Simulation summary

Formula & Space group & Case & Functional & Remark & Result \\
\hline
VTiW$_2$O$_8$ & Pmmm & (001) in-plane biaxial strain of +3% & PW91 & doubtful & electronic DOS in a window of about ±0.4 eV centered on the Fermi energy 0.684 states/eV per atom \\
Al$_2$Mo$_3$Ti$_3$C$_4$ & P3m1 & under 7.5 GPa pressure & LAK & - & electronic DOS in a window of about ±0.4 eV centered on the Fermi energy 0.381 states/eV per atom \\
ReNb$_{3}$S$_{4}$Se$_{4}$ & P3m1 & - & LDA (VWN) & - & electronic DOS in a window of about ±0.4 eV centered on the Fermi energy 0.702 states/eV per atom \\
MnFe2Ni3 & Pmma & -1.5% uniaxial strain along [001] & PBE & - & electronic DOS in a window of about ±0.4 eV centered on the Fermi energy 0.972 states/eV per atom; spin polarization near the Fermi level -28.39 %; max. atomic spin moment m$_s$ 3.125 Bohr magnetons; σ (uniaxial, tension positive) -0.273 GPa \\